First-principles data

r2SCAN+rVV10 gives C₁₇H₂₆N₂O₉ in P1, no. 1 a DOS effective mass md* of the conduction band of 13 m₀, an effective density of states at the conduction band edge at 300 K of 1.2e+21 cm⁻³, an energy of the next conduction band above the lowest one of 0.01 eV, an effective mass of holes of 10 m₀, a valence-band density-of-states effective mass of 11 m₀ and an effective density of states at the valence band edge at 300 K of 8.8e+20 cm⁻³.
r2SCAN predicts that NaLiRuF₆ in C2/c, no. 15 has a DOS effective mass md* of the conduction band of 24 m₀, an effective density of states at the conduction band edge at 300 K of 3e+21 cm⁻³, an energy of the next same-spin conduction band above the lowest conduction band of 0.00 eV, an energy of the opposite-spin conduction band minimum above the CBM of 1.83 eV, an effective mass of holes of 49 m₀ and a valence-band density-of-states effective mass of 20 m₀.
r2SCAN+U gives MnFeV₄O₁₂ in C2, no. 5 a DOS effective mass md* of the conduction band of 4.7 m₀, an effective density of states at the conduction band edge at 300 K of 2.6e+20 cm⁻³, an energy of the next same-spin conduction band above the lowest conduction band of 0.00 eV, an energy of the opposite-spin conduction band minimum above the CBM of 0.08 eV, an effective mass of holes of 24 m₀ and a valence-band density-of-states effective mass of 12 m₀.
r2SCAN+rVV10 gives C₁₆H₁₇AlBrNS in P1̄, no. 2 a DOS effective mass md* of the conduction band of 6.1 m₀, an effective density of states at the conduction band edge at 300 K of 3.8e+20 cm⁻³, an energy of the next conduction band above the lowest one of 0.03 eV, an effective mass of holes of 47 m₀, a valence-band density-of-states effective mass of 17 m₀ and an effective density of states at the valence band edge at 300 K of 1.7e+21 cm⁻³.
r2SCAN+rVV10 gives Se in P3₂21, no. 154 a DOS effective mass md* of the conduction band of 1.2 m₀, an effective density of states at the conduction band edge at 300 K of 3.5e+19 cm⁻³, an energy of the next conduction band above the lowest one of 0.44 eV, an effective mass of holes of 1.6 m₀, a valence-band density-of-states effective mass of 4.7 m₀ and an effective density of states at the valence band edge at 300 K of 2.6e+20 cm⁻³. Experimentally, Se (trigonal, P3121) has a hole mass of 1.4 m_e (density-of-states).
r2SCAN+U predicts that Fe4(PO4)3 in Cc has a DOS effective mass md* of the conduction band of 22 m₀, an effective density of states at the conduction band edge at 300 K of 2.6e+21 cm⁻³, an energy of the next same-spin conduction band above the lowest conduction band of 0.00 eV, a valence-band density-of-states effective mass of 18 m₀, an effective density of states at the valence band edge at 300 K of 1.9e+21 cm⁻³ and an energy separation to the next valence band of the same spin of 0.00 eV.
r2SCAN+U+rVV10 predicts that Rb₂MnI₂Cl₄ in I4/mmm, no. 139 has a DOS effective mass md* of the conduction band of 0.41 m₀, an effective density of states at the conduction band edge at 300 K of 6.6e+18 cm⁻³, an energy of the next same-spin conduction band above the lowest conduction band of 0.23 eV, an energy of the opposite-spin conduction band minimum above the CBM of 2.35 eV, an effective mass of holes of 0.58 m₀ and a valence-band density-of-states effective mass of 1.2 m₀.
r2SCAN gives RaAmO3 in R-3c a DOS effective mass md* of the conduction band of 3.1 m₀, an effective density of states at the conduction band edge at 300 K of 1.4e+20 cm⁻³, an energy of the next same-spin conduction band above the lowest conduction band of 0.17 eV, an effective mass of holes of 3.8 m₀, a valence-band density-of-states effective mass of 11 m₀ and an effective density of states at the valence band edge at 300 K of 8.6e+20 cm⁻³.
r2SCAN predicts that Na₂ZnPt₂O₆ in C2/m, no. 12 has a DOS effective mass md* of the conduction band of 2.9 m₀, an effective density of states at the conduction band edge at 300 K of 1.2e+20 cm⁻³, an energy of the next conduction band above the lowest one of 0.47 eV, an effective mass of holes of 4.7 m₀, a valence-band density-of-states effective mass of 6.6 m₀ and an effective density of states at the valence band edge at 300 K of 4.3e+20 cm⁻³.
r2SCAN gives Cu₂MgGeSe₄ in I4̄2m, no. 121 a DOS effective mass md* of the conduction band of 0.11 m₀, an effective density of states at the conduction band edge at 300 K of 8.8e+17 cm⁻³, an energy of the next conduction band above the lowest one of 1.45 eV, an effective mass of holes of 0.74 m₀, a valence-band density-of-states effective mass of 1.5 m₀ and an effective density of states at the valence band edge at 300 K of 4.8e+19 cm⁻³.
r2SCAN+rVV10 gives C₁₈H₃₄N₄O₆ in P1̄, no. 2 a DOS effective mass md* of the conduction band of 7.0 m₀, an effective density of states at the conduction band edge at 300 K of 4.6e+20 cm⁻³, an energy of the next conduction band above the lowest one of 2.04 eV, an effective mass of holes of 31 m₀, a valence-band density-of-states effective mass of 15 m₀ and an effective density of states at the valence band edge at 300 K of 1.5e+21 cm⁻³.
r2SCAN predicts that BiMgO₃ in R3, no. 146 has a DOS effective mass md* of the conduction band of 1.4 m₀, an effective density of states at the conduction band edge at 300 K of 4.3e+19 cm⁻³, an energy of the next conduction band above the lowest one of 3.07 eV, an effective mass of holes of 3.0 m₀, a valence-band density-of-states effective mass of 7.0 m₀ and an effective density of states at the valence band edge at 300 K of 4.6e+20 cm⁻³.
r2SCAN+rVV10 predicts that BaYAgS3 in C2/m has a DOS effective mass md* of the conduction band of 0.51 m₀, an effective density of states at the conduction band edge at 300 K of 9e+18 cm⁻³, an energy of the next conduction band above the lowest one of 0.66 eV, an effective mass of holes of 0.75 m₀, a valence-band density-of-states effective mass of 1.3 m₀ and an effective density of states at the valence band edge at 300 K of 3.6e+19 cm⁻³.
r2SCAN gives TmNiSb in F4̄3m, no. 216 a DOS effective mass md* of the conduction band of 2.7 m₀, an effective density of states at the conduction band edge at 300 K of 1.1e+20 cm⁻³, an energy of the next conduction band above the lowest one of 1.97 eV, an effective mass of holes of 0.31 m₀, a valence-band density-of-states effective mass of 0.95 m₀ and an effective density of states at the valence band edge at 300 K of 2.3e+19 cm⁻³.
r2SCAN+rVV10 gives Ce₂SiBr₂ in R3̄m, no. 166 a DOS effective mass md* of the conduction band of 2.1 m₀, an effective density of states at the conduction band edge at 300 K of 7.9e+19 cm⁻³, an energy of the next same-spin conduction band above the lowest conduction band of 0.01 eV, an effective mass of holes of 26 m₀, a valence-band density-of-states effective mass of 27 m₀ and an effective density of states at the valence band edge at 300 K of 3.4e+21 cm⁻³.
r2SCAN+rVV10 gives C₇H₄Cl₂N₄ in P2₁/c, no. 14 a DOS effective mass md* of the conduction band of 2.1 m₀, an effective density of states at the conduction band edge at 300 K of 7.9e+19 cm⁻³, an energy of the next conduction band above the lowest one of 0.00 eV, an effective mass of holes of 5.4 m₀, a valence-band density-of-states effective mass of 7.5 m₀ and an effective density of states at the valence band edge at 300 K of 5.1e+20 cm⁻³.